Calculated properties

| Compound | Symmetry | System | Functional | Result |
|---|---|---|---|---|
| C36 Laves phase Ni2Mg(10-12) surface | - | - | r²SCAN+rVV10 | surface energy σ 2.11 J m-2 |
| InGeTe3 | R-3 | temperature: 600, bands: hse06, carriers: electrons, doping: 19 | strained cells' levels (r²SCAN, without spin-orbit coupling) | deformation potential Ξ of the conduction band 4.1 eV |
| Y3Au7Ga4 | C2/m | - | DFT (r2SCAN) | Fermi-surface variation of the superconducting energy gap Δ calculated with r2SCAN 37 %; clean-limit coherence length (r2SCAN) 170 nm; r2SCAN London penetration depth λL in the clean limit 72 nm; λ × mean-squared phonon energy 72.8 meV²; Allen-Dynes logarithmic average frequency ωln calculated with the r2SCAN functional 5.9 meV |
| CuK4TeO6 | P-1 | - | r²SCAN+U | frequency of the highest optical mode at q = 0 neglecting LO–TO splitting 636 cm⁻¹; fraction of the total IR intensity in the strongest line 15 %; maximum IR mode intensity 760 km/mol per formula unit; total IR intensity per unit volume 28.69 km/mol per Å³ |